At the r2SCAN level, NaAcVO4 [P4/nmm] shows a calculated minimum direct band gap of 1.02 eV.
According to r2SCANh, Zr$_3$Ca$_7$Sb$_2$O$_{18}$ [P1] has a calculated minimum direct band gap of 5.29 eV and a density of 4.68 g cm⁻³.
At the r2SCAN+U level, U$_4$K$_3$O$_{12}$ [P4mm] shows a calculated minimum direct band gap of 1.18 eV.
At the r2SCAN level, matteuccite (NaHSO$_4$·H$_2$O) shows a calculated minimum direct band gap of 6.25 eV.